At the rev-vdW-DF2 level, the elementary step HCHO* → HCO* + H* on the Al/Cu-terminated θ-CuAl2(101) surface (remark: not checked against measurements; the surface itself rearranges) shows a surface reaction energy ΔE, each adsorbate in its own cell of 0.54 eV. According to r²SCAN+rVV10//rev-vdW-DF2, Si3H8(ads) → SiH3SiH2SiH2(ads) + H(ads) over EtCp-precovered (1.9 per nm²) Ni/Si-terminated NiSi(111) (periodic surface cell of 1.54 square nanometres) (remark: not checked against measurements) has a surface reaction energy ΔE, each adsorbate in its own cell of -1.22 eV. According to r²SCAN+rVV10//rev-vdW-DF2, the surface reaction CO(ads) → C(ads) + O(ads) on Al/Co-terminated CoAl(110) with 6.6 CO per nm² coadsorbed (periodic surface cell of 0.91 square nanometres) (remark: not checked against measurements; the layer rearranges into a higher form than its reference, and a lower one may exist; the energy of spin polarization is rev-vdW-DF2's; the slab's lower magnetic state isn't used) has a surface reaction energy ΔE, each adsorbate in its own cell of -0.32 eV. According to rev-vdW-DF2, the reaction HCO* → CH* + O* on Si-terminated Mo3Si(110) precovered with 17.7 Si per nm² (1.35 nm² cell) (remark: not checked against measurements; the surface itself rearranges; an adsorbed state may be short-lived; the search may have missed a lower arrangement of the layer) has a surface reaction energy ΔE, each adsorbate in its own cell of -1.80 eV. According to r²SCAN+rVV10//rev-vdW-DF2, the reaction Co(CH3CH(CH2)NC(CH3)NCH(CH3)CH3)* → Co* + CH3CH(CH2)NC(CH3)NCH(CH3)CH3* on Co/Si-terminated CoSi(100) precovered with 15.4 Si per nm² (periodic surface cell of 1.56 square nanometres) (remark: this method puts whole depositions too far uphill; the surface itself rearranges; the layer rearranges into a higher form than its reference, and a lower one may exist; the layer rearranges into a lower form than its reference; an adsorbed state may be short-lived; the layer is metastable; the slab's lower magnetic state isn't used) has a surface reaction energy ΔE, each adsorbate in its own cell of -0.39 eV. According to r²SCAN+rVV10, the reaction Si-O + CH3OH → Si-OCH3 + H-O of one molecule with one Si-O bond in organosilicate glass (SiCOH) in porous form (methyl:Si = 2:3, cell formula Si27C18O45H54) (scission of a representative 1.62 Å bond, with 3 O and 1 C around the attacked silicon and 2 Si subtending 139° at the leaving oxygen) (remark: this method missed its lab check on reaction energies; the glass is a bond-switching model) has a net reaction energy E_rxn (reference: molecule in vacuum and empty glass matrix, negative values favorable) of 0.08 eV. According to RPBE//r²SCAN+rVV10, the reaction O-SiH2(NHtBu)* + O → O-SiH(NHtBu)* + OH (hydrogen abstraction by a radical; following O-H* + SiH2(NHtBu)2 → O-SiH2(NHtBu)* + tBuNH2; the grafted Si is bonded to one O of the surface) on hydroxylated α-cristobalite SiO2(101) (single silanols, 4.9 OH/nm²) (computational cell spanning 1.63 nm^2) (remark: not checked against measurements) has a reaction energy with reactants and products at infinite separation of -0.80 eV, a reaction energy ΔE_r before product desorption, referenced to the separated reactants of -0.89 eV and a desorption energy of the gas-phase product of 0.09 eV. According to r²SCAN+rVV10, the reaction Si-Si + HCl → Si-Cl + H-Si of one molecule with one Si-Si bond in amorphous SiOₓ with x = 1.5 (modelled as Si44O66) (at one 2.31 Å bond picked as typical, with the attacked Si bonded to 1 O and 3 Si, and the leaving Si to 3 O and 1 Si at angles of 105°, 111° and 116° to the bond) (remark: this method missed its lab check on reaction energies; the glass is a bond-switching model) has a net reaction energy E_rxn (reference: molecule in vacuum and empty glass matrix, negative values favorable) of 0.07 eV. At the r²SCAN+rVV10//rev-vdW-DF2 level, the splitting of surface-bound SiBr3CH3 into surface-bound SiBr2CH3 and one bromine adatom on the silicon/titanium-terminated (131) face of C54 TiSi2 (a-axis shortest, c-axis longest) (remark: not checked against measurements) shows a surface reaction energy ΔE, each adsorbate in its own cell of -2.31 eV. According to r²SCAN+rVV10, the reaction S-S + H2 → S-H + H-S of one molecule with one S-S bond in GeS2 (amorphous) (at one 2.06 Å bond picked for a low transition state, for a low product and as typical, with the attacked S bonded to 1 S and 1 Ge, and the leaving S to 1 S and 1 Ge at an angle of 101° to the bond) (remark: this method missed its lab check on reaction energies; a learned potential made the glass) has a net reaction energy E_rxn (reference: molecule in vacuum and empty glass matrix, negative values favorable) of -1.18 eV. At the HSE06-D3(BJ)//r²SCAN+rVV10 level, the reaction SiH2Cl* → SiH2* + Cl* (decomposition of an adsorbed fragment; the group's Cl moves to a surface Ge atom that is three or more bonds from its site, and its Si atom bonds to a surface Ge atom that is two bonds from its site) at the two atoms of one dimer (Ge-SiH2Cl and Sn-Cl) on clean Ge(001)-(2×1) apart from the reaction site (2.56 nm² simulation cell) (remark: not checked against measurements; the reference surface relaxed to a lower form) shows a ΔE_rxn, product at the best site found of 0.15 eV. At the r²SCAN+rVV10//rev-vdW-DF2 level, *CH2CHN(CH2)CH2 → *CH2CHNCH2 + *CH2 on the Al-terminated (10-11) facet of Ni2Al3 (remark: not checked against measurements) shows a surface reaction energy ΔE, each adsorbate in its own cell of -0.94 eV. At the rev-vdW-DF2 level, the reaction CHCHCHCHCH* → CHCHCH* + C2H2* on Al-terminated NiAl(100) (remark: not checked against measurements) shows a surface reaction energy ΔE, each adsorbate in its own cell of -0.72 eV. According to rev-vdW-DF2, the dissociation of adsorbed Si3H8 into adsorbed SiH3SiHSiH3 and H on the Cl-covered, Si-terminated CoSi2(111) surface (9.0 Cl nm⁻²) (periodic surface cell of 1.12 square nanometres) (remark: not checked against measurements; the surface itself rearranges; the layer rearranges into a higher form than its reference, and a lower one may exist; may include a further rebuilding of the surface) has a surface reaction energy ΔE, each adsorbate in its own cell of 0.99 eV. According to rev-vdW-DF2, the splitting of surface-bound HI into hydrogen and iodine adatoms on the (110) face of molybdenum precovered with 10.7 fluorine atoms per square nanometer (periodic surface cell of 1.12 square nanometres) (remark: not checked against measurements; an adsorbed state may be short-lived; the layer rearranges into a higher form than its reference, and a lower one may exist; the layer has a lower arrangement that the search missed) has a surface reaction energy ΔE, each adsorbate in its own cell of -2.21 eV. At the rev-vdW-DF2 level, the reaction SiClF2* → SiF2* + Cl* on Si-terminated ZrSi2(021) (axes c < a < b) (remark: not checked against measurements) shows a surface reaction energy ΔE, each adsorbate in its own cell of -0.57 eV. At the RPBE//rev-vdW-DF2 level, CH3F* → CH3* + F* on Al/Ru-terminated RuAl(110) (remark: not checked against measurements) shows a surface reaction energy ΔE, each adsorbate in its own cell of -1.03 eV. According to HSE06-D3(BJ)//r²SCAN+rVV10, the etch step (*Ge)(*GeH)GeI2 + I(g) → (*GeH)GeI3 + *Ge• (I• breaking the Ge-Ge back bond; once the site has reacted with 1 HI) on H-terminated Ge(110) with one H per top-layer Ge atom (in-plane supercell area: 1.36 nm2) (remark: not checked against measurements; without the halogen atom's spin-orbit coupling) has an E(product) − E(separated reactants) of -2.06 eV. At the RPBE//rev-vdW-DF2 level, the reaction Hf(CH3O)(MeCp)2(CH2)* → Hf(CH3O)(MeCp)2* + CH2* on Hf/N-terminated HfN(100) (remark: this method puts whole depositions too far uphill) shows a surface reaction energy ΔE, each adsorbate in its own cell of 0.73 eV. According to HSE06-D3(BJ)//r²SCAN+rVV10, the reaction CH3* + H* → CH4(g) (recombinative desorption) at an adatom and the nearest rest atom (N-CH3 and In-H) on otherwise H-terminated InN(0001)-(2×2) with N adatoms (1.30 nm² simulation cell) (remark: not checked against measurements) has a ΔE(ads. products), pre-desorption reaction energy of 1.44 eV. At the rev-vdW-DF2//r²SCAN+rVV10 level, the reaction Cl* + H* → HCl(g) (recombinative desorption) at two top atoms that face each other across a trough (Ga-Cl and Sb-H) on otherwise clean GaSb(110) surface (1.58 nm² simulation cell) (remark: not checked against measurements) shows a reaction energy to the separated products of 0.78 eV, a ΔE(ads. products), pre-desorption reaction energy of 0.38 eV and a desorption energy of the gaseous product of 0.40 eV. At the r²SCAN+rVV10//rev-vdW-DF2 level, the reaction CCHCHCHC* → CHCHC* + CHC* on Al-terminated D023-ZrAl3(110) (remark: not checked against measurements) shows a surface reaction energy ΔE, each adsorbate in its own cell of 0.37 eV. According to rev-vdW-DF2, the reaction CuH* + H* → Cu* + H2* on Al/Cu-terminated η2-CuAl(001) (axes b < c < a) (remark: this method puts whole depositions too far uphill) has a surface reaction energy ΔE, each adsorbate in its own cell of 0.89 eV. According to rev-vdW-DF2, the reaction Ta(NH3)Cp(CO)3* → Ta(NH3)Cp(CO)2* + CO* on N-terminated ε-TaN(10-11) (remark: this method puts whole depositions too far uphill; a bond is so stretched that an adsorbate may be little more than its pieces; a pose with a barely broken bond is lower) has a surface reaction energy ΔE, each adsorbate in its own cell of -0.89 eV.